At the PET-OMat-S (machine-learned potential) level, MgCuO2 (space group R-3m) (remark: without LO-TO splitting) shows a highest phonon wavenumber at q = 0 (without LO–TO splitting) of 480 cm^-1.

According to PBE, KNi2PBr (space group I4mm) (pressurized to 3 GPa) has a cell volume per atom of 19 A^3/atom.

According to PBEsol, β-gallium nitride (+1% biaxial strain parallel to (110)) has a mh* (harmonic average over directions) of 0.343 m_0, a strain energy of 2.757 meV per atom and a mean in-plane stress σ∥ (positive = tensile) of 3.976 GPa. As measured, unstrained GaN (wurtzite, P63mc) has a hole mass of 0.8 m_e (approximate).

According to PBEsol, HfMoS4 (space group P-6m2) (keeping the WMoS4 lattice) (remark: doubtful) has an average DOS within approximately ±0.2 eV of the Fermi level of 0.134 states/eV per atom.

According to PBE, NiO (nickel oxide) (space group R-3m) (-1.5% biaxial strain parallel to (0001)) has a magnetic moment of 0.0 μ_B/atom.

At the PBE level, B1 scandium monosulfide shows a K0 of 100 GPa.

At the PBE level, Cs2PdI2F4 (space group C2/m) (+1% [010] uniaxial strain) shows a cell length a of 10.90 angstrom, a unit-cell parameter b of 7.451 angstrom, a lattice constant c of 8.833 angstrom, a ρ of 4.024 g/cm^3, an average nearest-neighbour interatomic distance of 2.412 angstrom and a shortest Pd–neighbor distance in the first coordination shell of 1.984 angstrom.

At the PBE level, TiTaRu2 (space group P2/m) shows a ρ of 11.31 g/cm^3, an average nearest-neighbour interatomic distance of 2.659 angstrom, a cell length a of 4.481 angstrom, a unit-cell parameter b of 2.975 angstrom, a lattice constant c of 5.185 angstrom and a β (conventional cell) of 113.7 deg.